First-principles data

At the DFT-PBEsol level, the O3-potassium chromium disulfide(112̄0) surface (5.4 Å thick film) shows a mean nearest-neighbour distance of 2.469 Å, an extent of the slab's atomic coordinates along the surface normal of 4.691 Å and a shortest interatomic contact of 2.214 Å.
At the DFT-PBE level, the (111) surface of Li2O in Fm-3m (10.7 Å film) shows a mean nearest-neighbour distance of 1.999 Å, an extent of the slab's atomic coordinates along the surface normal of 9.293 Å and a shortest interatomic contact of 1.989 Å.